Calculations on Mn₉CoPt₂ (space group P3̄m1, No. 164) with PBEsol (remark: not the ground state) yield a near-Fermi-level density of states (DOS, window half-width ≈ 0.4 eV) of 1.225 states/eV per atom, a spin polarisation in the vicinity of the Fermi level of 7.50 % and a maximum atom-resolved spin moment of 1.066 μB.
Calculations on CdSnBiSb (space group Cm) with r2SCAN yield a near-Fermi-level density of states (DOS, window half-width ≈ 0.4 eV) of 0.272 states/eV per atom and a max. Γ phonon freq. (computed cell) of 165.7 1/cm.
With HISS, we obtain for V2MoCr (space group Cmmm) (remark: doubtful: it relaxed to a cell whose proportions differ from the given one's by over 8%) a near-Fermi-level density of states (DOS, window half-width ≈ 0.4 eV) of 0.650 states/eV per atom.
Calculations on ZrMnFeP2 (space group F222) with r²SCAN+rVV10 yield a near-Fermi-level density of states (DOS, window half-width ≈ 0.4 eV) of 0.544 states/eV per atom.
With SOGGA, we obtain for ScAgSn (space group Imm2, No. 44) (keeping the ScAgGa lattice) a near-Fermi-level density of states (DOS, window half-width ≈ 0.4 eV) of 0.524 states/eV per atom.
With PBEsol, we obtain for SnGe8Pb3 (space group Pmm2) (at 0.5 GPa) a near-Fermi-level density of states (DOS, window half-width ≈ 0.4 eV) of 0.175 states/eV per atom.
With r2SCAN, we obtain for Ti₅MoAl₂C₄ (space group P3̄m1, No. 164) a near-Fermi-level density of states (DOS, window half-width ≈ 0.4 eV) of 0.330 states/eV per atom.
With optB88-vdW, we obtain for CaPtIn₂ (space group Cmcm, No. 63) a near-Fermi-level density of states (DOS, window half-width ≈ 0.4 eV) of 0.408 states/eV per atom.
Calculations on Nb4Ni4SiGe3 (space group I4mm) (+1.5% uniaxial strain along [110]) with LDA yield a near-Fermi-level density of states (DOS, window half-width ≈ 0.4 eV) of 0.728 states/eV per atom.
With optB86b-vdW, we obtain for Y4ZrNbZn6 (space group C2/m) a near-Fermi-level density of states (DOS, window half-width ≈ 0.4 eV) of 0.885 states/eV per atom.
With r²SCAN+SOC, we obtain for VCuAl (space group P4/nmm, No. 129) a near-Fermi-level density of states (DOS, window half-width ≈ 0.4 eV) of 0.529 states/eV per atom.
Calculations on Ge₂Sn₃Si₂C (space group Amm2, No. 38) with HSE06 yield a near-Fermi-level density of states (DOS, window half-width ≈ 0.4 eV) of 0.187 states/eV per atom and a max. Γ phonon freq. (computed cell) of 525.5 1/cm.
With PBEsol+U, we obtain for paramontroseite VO₂ (ε_biax = +2.4% in the (010) plane) a near-Fermi-level density of states (DOS, window half-width ≈ 0.4 eV) of 0.113 states/eV per atom, a spin polarisation in the vicinity of the Fermi level of 99.97 % and a maximum atom-resolved spin moment of 1.089 μB.
With PBEsol+SOC, we obtain for PdAgC4N4 (space group Cmcm) a near-Fermi-level density of states (DOS, window half-width ≈ 0.4 eV) of 0.272 states/eV per atom.
Calculations on NbWS4 (space group P2/m) with rVV10 yield a near-Fermi-level density of states (DOS, window half-width ≈ 0.4 eV) of 0.502 states/eV per atom and a max. Γ phonon freq. (computed cell) of 381.1 1/cm.
With LDA, we obtain for Cu₂HgGeSe₃Te (space group Cm, No. 8) a near-Fermi-level density of states (DOS, window half-width ≈ 0.4 eV) of 0.134 states/eV per atom.
With PBEsol, we obtain for TiV2Co6Sn3 (space group Immm) (at 8 GPa) a near-Fermi-level density of states (DOS, window half-width ≈ 0.4 eV) of 0.966 states/eV per atom, a spin polarisation in the vicinity of the Fermi level of 7.94 % and a maximum atom-resolved spin moment of 1.004 μB.
With PBEsol, we obtain for SrGa₂Po₄ (space group I422, No. 97) a near-Fermi-level density of states (DOS, window half-width ≈ 0.4 eV) of 0.101 states/eV per atom and a max. Γ phonon freq. (computed cell) of 195.3 1/cm.
Calculations on Ir4Co (space group I4/m) with PBEsol yield a near-Fermi-level density of states (DOS, window half-width ≈ 0.4 eV) of 1.122 states/eV per atom, a spin polarisation in the vicinity of the Fermi level of -1.74 % and a maximum atom-resolved spin moment of 1.161 μB.
With r2SCAN, we obtain for Sr2MgAl2In (space group Cm) a near-Fermi-level density of states (DOS, window half-width ≈ 0.4 eV) of 0.419 states/eV per atom, a max. Γ phonon freq. (computed cell) of 278.6 1/cm and a ΔH_mix relative to Sr₂MgIn₃ (Cm) and Sr₂MgAl₃ (Cm) of 9.639 meV per atom.
With r²SCAN+D3(BJ)-ATM, we obtain for TaSi5C6 (space group P3m1) a near-Fermi-level density of states (DOS, window half-width ≈ 0.4 eV) of 0.155 states/eV per atom.
With vdW-DF2, we obtain for Ag₂SO₂ (space group Fdd2, No. 43) (remark: doubtful: it relaxed to a cell whose proportions differ from the given one's by over 8%) a near-Fermi-level density of states (DOS, window half-width ≈ 0.4 eV) of 0.657 states/eV per atom.
Calculations on CrHfAs2 (space group P-3m1) (+2% biaxial strain in the (0001) plane) with LDA yield a near-Fermi-level density of states (DOS, window half-width ≈ 0.4 eV) of 0.569 states/eV per atom and a maximum atom-resolved spin moment of 2.644 μB.
With r²SCAN-L, we obtain for W₂InGaO₈ (space group Imm2, No. 44) (at 1.5 gigapascals) a near-Fermi-level density of states (DOS, window half-width ≈ 0.4 eV) of 0.453 states/eV per atom.
Calculations on CrIr (space group P4/mmm, No. 123) with LDA yield a near-Fermi-level density of states (DOS, window half-width ≈ 0.4 eV) of 1.068 states/eV per atom.
With PBEsol, we obtain for PdPt₇Si₄ (space group I4̄2m, No. 121) a near-Fermi-level density of states (DOS, window half-width ≈ 0.4 eV) of 0.279 states/eV per atom, a G_H of 77.27 GPa, a modulus of elasticity (Hill average) of 208.0 GPa, a max. Γ phonon freq. (computed cell) of 435.9 1/cm, a ΔH_mix relative to Pt₂Si (I4/mmm) and Pd₂Si (I4/mmm) of -4.843 meV per atom and an isotropic Poisson ratio (VRH) of 0.346.
With r²SCAN+rVV10, we obtain for V₂Te (space group P4/nmm, No. 129) a near-Fermi-level density of states (DOS, window half-width ≈ 0.4 eV) of 0.770 states/eV per atom.
Calculations on Ca₃In₆BiSb₂ (space group C2/m, No. 12) with HISS yield a near-Fermi-level density of states (DOS, window half-width ≈ 0.4 eV) of 0.326 states/eV per atom.
Calculations on 1T-NbS₂ with rev-vdW-DF2 yield a near-Fermi-level density of states (DOS, window half-width ≈ 0.4 eV) of 0.528 states/eV per atom.
Calculations on RuMoSi₄C₆ (space group P3m1, No. 156) with OFR2 yield a near-Fermi-level density of states (DOS, window half-width ≈ 0.4 eV) of 0.290 states/eV per atom.
With revTPSS, we obtain for PtPdTe₃Se (space group Cm, No. 8) a near-Fermi-level density of states (DOS, window half-width ≈ 0.4 eV) of 0.437 states/eV per atom.
Calculations on In₄NP₂As (space group Pmm2, No. 25) with optB88-vdW yield a near-Fermi-level density of states (DOS, window half-width ≈ 0.4 eV) of 0.048 states/eV per atom.